Simulation summary

ωB97X-D3(BJ) gives the gas-phase oxidative addition Rh(EtCp) + Cl2 → Rh(EtCp)Cl2 a r(Cl···Cl) in the product, broken bond of 3.27 angstrom, a Mayer index of the scissile Cl–Cl bond after cleavage, in the product of 0.02, a d(Rh-Cl), shorter new bond, product of 2.26 angstrom, a Mayer bond order of the shorter newly formed Rh-Cl bond in the product of 0.88, a length of the longer newly formed Rh–Cl bond in the product of 2.27 angstrom and a MBO(Rh-Cl), longer new bond, product of 0.86.

ωB97X-D3(BJ) predicts that the gas-phase oxidative addition WCp2 + Cl2 → WCp2Cl2 has a r(Cl···Cl) in the product, broken bond of 3.19 angstrom, a Mayer index of the scissile Cl–Cl bond after cleavage, in the product of 0.00, a product W-Cl bond length (bond formed by the reaction) of 2.44 angstrom, a MBO of the newly formed W–Cl bond in the product of 0.88 and a partial charge on the product's tungsten atom (Hirshfeld scheme) of 0.34 e.